DFT results

HSE06 run on h-BN (P63/mmc), Ta on B's site finished: closest tantalum–nitrogen distance, charge state -1 = 1.96 Å, Ta off-site displacement, q = -1 = 1.32 Å, closest tantalum–nitrogen distance, charge state -2 = 2.01 Å, Ta off-site displacement, q = -2 = 1.42 Å
LAK on r2SCAN geometries run on a-InZnO (In:Zn = 2:1), O atom (neighbours In at 2.10 Å (which has 6 O), In at 2.10 Å (6 O), Zn at 2.14 Å (5 O), In at 2.18 Å (4 O); 2.84 Å from the defect) at an O vacancy holding one H (charge 0; as H on metal; the missing O was bonded to 2 In and 1 Zn; nearest metals In at 2.0 Å, In at 2.0 Å, Zn at 3.0 Å, Zn at 3.3 Å and In at 3.7 Å) (remark: a learned potential made the glass; it may ionize in a larger cell; this form is never the stable one in HSE06) finished: s-projected atomic spin population (PAW sphere) = 0.008 electrons, p-electron spin moment of the atom within its PAW sphere = 0.073 electrons
PBEsol run on amorphous SiO2 with 4.1 OH per nm², band of the antisymmetric C-H stretch of CH2 bonded to two C (mixed with the antisymmetric C-H stretch of CH2 bonded to C and Si; one mode per cell) at the reacting site after the step O-H* + Si(nPr)(OMe)3 → O-Si(nPr)(OMe)2* + MeOH, 1.5 nm² cell (remark: such values missed their lab check in r2SCAN+rVV10; one small patch, and a learned potential made the glass; the product may have lower forms) finished: harmonic normal-mode frequency = 2988 cm-1
HSE06 ΔSCF on r2SCAN+rVV10 geometries run on (2×1)-reconstructed Si(100) surface with each dimer atom capped by one Cl, Hf atom (in C4H12HfO4; bonded to 4 O, and to 2 Cl of the surface) of reacted Hf(OMe)4 (turned into C4H12Cl2HfO4 (with Cl2 from the slab, on Si)), surface coverage 0.85 nm⁻² (remark: not checked against measurements; other products may be lower; less sure for a transition metal in a compound) finished: core-level Hf 4f7/2 binding-energy shift (relative to Hf bonded to 4 O in gaseous Hf(OMe)4) = 0.33 eV
scalar-relativistic r2SCAN run on single gas-phase pair of neutral K and Ba atoms, lowest electronic state found, positive when Ba carries the partial positive charge finished: dipole moment μ at an interatomic distance of 0.25 Å = 1.21 D, dipole moment μ at an interatomic distance of 0.3 Å = 0.70 D, dipole moment μ at an interatomic distance of 0.35 Å = 1.09 D, dipole moment μ at an interatomic distance of 0.4 Å = -3.35 D, dipole moment μ at an interatomic distance of 0.45 Å = -1.45 D, dipole moment μ at an interatomic distance of 0.5 Å = -1.16 D
RPBE on rescaled rev-vdW-DF2 geometries run on Zn-doped Pd(111) (one substitutional dopant, site 4.5 Å below the surface) (remark: the same calculation in rev-vdW-DF2 missed its lab check on pure metals) finished: substitutional energy of Zn at the Pd site (μ_Zn and μ_Pd from the pure solids) = -1.47 eV
r2SCAN-D4//ωB97X-D3(BJ) run on gas-phase dissociative electron attachment e⁻ + GaMeF2 → GaF2 + CH3⁻ (remark: not checked against measurements) finished: minimum energy thermochemically required for the reaction at 0 K = 3.20 eV
rev-vdW-DF2//r2SCAN+rVV10 run on a-Si3N4 surface bearing 4.3 NH2 groups and 4.3 NH groups per nm², reaction N-H* + AlMe3 → N-AlMe2* + CH4 (AlMe3 = trimethylaluminium), surface cell area 1.16 nm² (remark: r2SCAN+rVV10 missed its lab check on barriers; its edge-sharing tetrahedra may be unusually reactive; one patch of a glass that a learned potential made; the slab has a lower form) finished: activation energy from the adsorbed state = 0.96 eV, apparent activation energy relative to the separated reactants = -0.51 eV
HSE06 on r2SCAN geometries run on amorphous In-Ga oxide (In:Ga = 1:2), O atom (bonded to 2 In and 1 Ga; 2.88 Å from the defect) at an O vacancy (charge +2; the missing O was bonded to 2 In and 2 Ga; nearest metals In at 2.1 Å, Ga at 2.4 Å, Ga at 2.5 Å, In at 2.5 Å and Ga at 3.6 Å) (remark: such values missed their lab check; a learned potential made the glass) finished: ¹⁷O NMR quadrupolar coupling parameter C_Q = 5.53 MHz
HSE06 (partly with r2SCAN force constants) + T-matrix and Boltzmann transport run on zinc-blende GeSi, substitutional niobium impurity at the silicon site, ordered approximant, q = -1 defect with 2 unpaired e⁻, free-carrier scattering not included (remark: the same calculation in r2SCAN missed its lab check on dopants that give free carriers; leaves out scattering by the defect's spin or reorientation; from a small supercell, whose images affect the defect strongly; the real, disordered material conducts heat much less well) finished: threshold defect concentration (10% decrease in lattice thermal conductivity κ_lat, 300 K) = 1.2e+18 cm⁻³, threshold defect concentration (50% decrease in lattice thermal conductivity κ_lat, 300 K) = 2.8e+19 cm⁻³
optB88-vdW on rev-vdW-DF2 geometries run on bare Cu(100) surface, ordered monolayer of the alkyne C20H38 (R-C≡CH → RCC* + ½ H2, R = octadecyl), Γ = 5.26 molecules nm⁻², 2/cell (remark: not checked against measurements) finished: energy change per molecule on reaction of the gas with the uncoated surface (negative if energy is released) = -3.03 eV
PBE0-D3(BJ) run on gaseous [Zr(OMe)4]2 finished: min. d(Zr-O) (central atom–ligand) = 1.927 Å, maximum centre–ligand Zr–O bond distance = 2.223 Å, q_IAO of the central Zr = 1.62 e, net atomic charge of the central zirconium atom by Bader partitioning = 2.68 e, central atom–central atom distance = 3.575 Å
ωB97M-V//ωB97X-D3(BJ) run on reaction Si(SiH3)3(g) + e⁻ → Si(SiH3)2⁺(g) + SiH3(g) + 2e⁻ (remark: not checked against measurements) finished: minimum energy thermochemically required for the reaction at 0 K = 10.39 eV
HISS run on O vacancy with 2 added F atoms near the amorphous SiO2/amorphous InGaZnO4 interface, distance from interface 2 into the amorphous InGaZnO4: 1.2 Å (remark: one site in one model; not checked against measurements) finished: binding energy against dissociation into 2 free F atoms (positive = bound), with charge 0 conserved = 9.08 eV, binding energy of 2 F relative to free atoms (positive = bound), with the Fermi level at the conduction band minimum of amorphous InGaZnO4 = 9.08 eV
PBEsol ΔSCF on r2SCAN+rVV10 geometries run on clean (010)-oriented NiSi surface (Pnma convention, b shorter than a and c), C atom (in CO; bonded to O, and to Ni of the surface) of reacted Cr(CO)6 (split into C5CrO5 (on Ni and Si) and CO (on Ni)), surface coverage 0.89 nm⁻² (remark: its lab check passed, but had no case like this; the thin slab distorts; the surface is metastable, as it has a lower form; other products may be lower) finished: carbon 1s electron binding energy below the Fermi level after calibration against a single experimental peak = 286.18 eV
RPBE run on intermetallic MoNi3 (Pmmn), a < b setting (remark: not checked against measurements) finished: dimensionless electron–phonon coupling λel-ph = 0.308, a-axis transport EPC constant = 0.336, λtr along the b axis = 0.300, c-axis transport electron–phonon coupling constant = 0.328, logarithmic average phonon frequency ω_log = 20.5 meV
harmonic transition-state theory on optB88-vdW//rev-vdW-DF2 run on IrH(PF3)3(ads) → IrH(PF3)2(ads) + PF3(ads) on IrSi(011) with Si termination, axes b < a < c (remark: the same calculation in rev-vdW-DF2 missed its lab check on barriers) finished: decadic logarithm of the forward rate coefficient in s⁻¹ at 200 °C = 4.0, decadic logarithm of the forward rate coefficient in s⁻¹ at 300 °C = 5.7, decadic logarithm of the forward rate coefficient in s⁻¹ at 400 °C = 6.9, log10 of the reverse rate constant in s⁻¹ at 300 °C, per site at unit coverages = -0.3
LAK on r2SCAN geometries run on a-GaZnO (Ga:Zn = 5:1), O atom (bonded to 3 Ga; 3.26 Å from the defect) at interstitial H (charge -1; as a hydroxyl; nearest metals Ga at 2.5 Å, Ga at 2.6 Å, Ga at 2.6 Å, Ga at 2.7 Å and Ga at 2.8 Å) (remark: such values missed their lab check; a learned potential made the glass; metals trap two of the electrons, and in HSE06 such forms are almost never as stable as charge +1) finished: ¹⁷O NMR quadrupolar coupling parameter C_Q = 4.19 MHz
rev-vdW-DF2//r2SCAN+rVV10 run on bare Pt(111) following chlorine adsorption, 1.2 × 10¹⁴ cm⁻² Cl added, 0.80 nm² supercell (remark: r2SCAN+rVV10 missed its lab check on level shifts; r2SCAN+rVV10's magnetism here may be an artefact) finished: WF = 5.71 eV, work function change upon surface modification = -0.22 eV
RPBE-D3//r2SCAN+rVV10 run on SiCl4 on the pristine bixbyite Y2O3 (111) surface, coverage 0.52 per nm², reacted: split into SiCl3 (on O) and Cl (on Y), 1 Si-Cl bond opened (remark: not checked against measurements; other products may be lower) finished: ΔE_ads, reactive, from the gas phase (exothermic < 0) = -3.47 eV
transition-state theory on ωB97M-V//r2SCAN+rVV10 run on amorphous TiO2 surface with an OH density of 4.1 nm⁻², H2 adsorbed on a full inhibitor layer of trimethoxy(propyl)silane (bound by Si(nPr)(OMe)3 + H* → SiC5H13O2* + CH4O; 2.0 per nm²), cell footprint 1.46 nm², gas pressure set to 10 Pa (remark: r2SCAN+rVV10 missed its lab check on layers' densities and losses; one patch of a glass that a learned potential made) finished: log10 of the equilibrium fractional coverage by the intact molecule at 250 °C, ignoring reactions = -8.6
LDA run on Ce-doped polar orthorhombic HfO2 (Pca2₁) with Ce on 6.25% of cation sites, fully relaxed, one Hf30Ce2O64 special quasirandom structure (SQS), single-domain, x_1 along the long axis and x_3 along P, with P referenced to fluorite (remark: not checked against measurements) finished: piezoelectric charge coefficient (d33) = -2.9 pm/V, piezoelectric charge coefficient (d31) = -1.2 pm/V, piezoelectric charge coefficient (d32) = -1.8 pm/V, piezoelectric charge coefficient (d15) = -1.2 pm/V, piezoelectric charge coefficient (d24) = 7.7 pm/V, thin-film piezoelectric coefficient d33,f along c, substrate-clamped = -4.00 pm/V
r2SCAN+rVV10//rev-vdW-DF2 run on surface reaction PH3_ads → PH2_ads + H_ads on NiAl(110), Al/Ni termination (remark: the same calculation in rev-vdW-DF2 missed its lab check) finished: activation energy from the adsorbed reactant = 0.16 eV, transition-state energy referenced to the vapor-phase reactant = -0.97 eV
HSE06 run on InGaZnO4 (indium gallium zinc oxide) (P2/m), substitutional iridium impurity at the gallium site, Ga and Zn ordered in rows, charge +3, spin 1/2, about Cs symmetry, nucleus: O with 1 Ir at 1.79 Å, 1 Ga at 2.10 Å and 1 Zn at 2.22 Å, 1.79 Å from the atom with the most spin, mean of 2 alike finished: smallest-magnitude principal value of the ¹⁷O hyperfine tensor = 11.6 MHz, ¹⁷O principal hyperfine coupling constant (middle by magnitude) = 13.5 MHz, principal component of A(¹⁷O) with the largest absolute value = -68.4 MHz, A_iso^core(¹⁷O) = 21.6 MHz